{"compound": "orthorhombic SnTiBa2O6", "space_group": "Pmm2, no. 25", "system": "As(O) (site 1 of 5), 1 in 24", "method": "r2SCAN", "energy of substitution [eV]": 8.2}
{"compound": "orthorhombic SnAg2S2Te", "space_group": "Cmc21, no. 36", "system": "(100)-oriented surface, 6.1 Å film", "method": "PBEsol", "surface energy σ [J/m²]": 0.2}
{"compound": "monoclinic Zn3Cd2Se2Te3", "space_group": "Cm, no. 8", "method": "HSE06", "a [angstrom]": 14.34, "unit cell dimension b [angstrom]": 4.348, "c lattice constant [angstrom]": 10.62, "density ρ [g/cm3]": 5.521, "mean distance to the closest neighbouring atom [angstrom]": 2.585, "conventional unit cell angle β [°]": 119.1}
{"compound": "triclinic Pd3Pt3S11Cl", "space_group": "P1, no. 1", "system": "far pair", "method": "mBEEF", "calculated largest energy gap near the Fermi level [eV]": 0.700, "calculated energy gap between occupied and unoccupied states [eV]": 0.000}